According to GGA-PBE, a (0 1 0) slab of MoMn (Cmmm) (film thickness 6.4 Å) (remark: doubtful: it includes the strain energy of another functional's geometry) has a surface energy σ of 2.75 J m-2.
At the PET-OMat-S (machine-learned potential) level, a (1 1 0) slab of niobium mononitride (I4₁md) (film thickness 6.1 Å) shows a surface energy σ of 2.56 J m-2.
At the GGA-PBE level, the (100) surface of CaMnSi (P4/nmm) (7.8 Å film) (remark: doubtful: it includes the strain energy of another functional's geometry) shows a surface energy σ of 1.22 J m-2.
According to GGA-PBEsol, a (1 1 0) slab of chalcopyrite copper aluminum telluride (film thickness 4.2 Å) has a surface energy σ of 0.37 J m-2.
At the GGA-PBE level, a (1 1 0) slab of HfPtBi (I4mm) (film thickness 12.1 Å) shows a surface energy σ of 0.96 J m-2.
According to PET-OMAD-S (machine-learned potential), a (1 0 1) slab of RhPb₂ (I4/mcm) (film thickness 8.8 Å) has a surface energy σ of 0.66 J m-2.
At the SevenNet-0 (machine-learned potential) level, a (101̄0) slab of TaNbC₂ (P3̄m1) (film thickness 10.8 Å) shows a surface energy σ of 2.09 J m-2.
According to WC, a (1 0 0) slab of rutile (titania) (film thickness 9.3 Å) (remark: doubtful: it includes the strain energy of another functional's geometry) has a surface energy σ of 0.86 J m-2. When TiO2 (rutile, P42/mnm) is measured, the mean surface energy is 2.2 J/m² (calorimetry).
At the MACE-MPA-0 (machine-learned potential) level, a (1 0 0) slab of NiZnAl₂ (P2₁/m) (film thickness 6.2 Å) shows a surface energy σ of 1.10 J m-2.
According to r²SCAN, a (1 1 1) slab of fluorite-type nickel disilicide (film thickness 18.7 Å) (remark: doubtful: it includes the strain energy of another functional's geometry) has a surface energy σ of 1.15 J m-2.
According to SevenNet-l3i5 (machine-learned potential), a (1 1 0) slab of gold (Fm3̄m) (film thickness 7.2 Å) has a surface energy σ of 0.95 J m-2. In experiments on Au (Fm-3m), the mean surface energy is 1.4 J/m² (solid-vapor).
According to GGA-PBEsol, a (1 0 0) slab of Ag₂CuSn (Pmn2₁) (film thickness 9.2 Å) has a surface energy σ of 0.81 J m-2.